Crystal; Space group; Case; Functional; Remark; Result; lab value
ScGa; Cmcm; (111) surface; r2SCAN; -; workfunction 4.08 eV; -
SbSiTe3; R-3, No. 148; -; r2SCAN; -; average volume per atom 34.2 Å³ per atom; -
GeV3O9; I4cm, No. 108; -; r²SCAN+U; the magnetic order is undecided; net magnetic moment μ 0.00 μ_B/atom; -
Sc2(SO4)3; R-3, No. 148; -; r2SCAN; -; E_form -2.25 eV/atom; formation enthalpy -3688 kJ/mol
LiHgVO4; P-42_1m, No. 113; -; r²SCAN+U; -; net magnetic moment μ 0.00 μ_B/atom; -
MgCd2Te3; Imm2; -; r2SCAN; -; average volume per atom 34.7 Å³ per atom; -
Ca3VN3; Cmcm, No. 63; -; r2SCAN; -; clamped-ion permittivity ε∞ computed with the r2SCAN functional 7.39; -
MgZrAg; P4/nmm, No. 129; -; r2SCAN; -; average volume per atom 20.4 Å³ per atom; -